Computed values

LAK on r2SCAN geometries run on amorphous InGaZnO4 (cooled at 3 K/ps), In atom (neighbours O at 2.05, 2.15 and 2.33 Å; nearest metal Ga at 3.20 Å; 1.7 Å from the defect) with the most spin in its sphere at an O vacancy (charge +1; the missing O was bonded to 1 In, 1 Ga and 2 Zn; nearest metals In at 1.7 Å, Ga at 2.0 Å, Zn at 2.3 Å, Zn at 2.6 Å and Ga at 3.5 Å) (remark: not checked against measurements; a learned potential made the glass; the isotropic part lacks core polarization; this form is never the stable one in HSE06) finished: isotropic hyperfine constant A_iso of ¹¹⁵In = 6641 MHz, smallest-magnitude principal value of the ¹¹⁵In hyperfine tensor = 6529 MHz, ¹¹⁵In HFCC (intermediate-magnitude principal component) = 6530 MHz, A_max(¹¹⁵In) (hyperfine principal value of largest magnitude) = 6865 MHz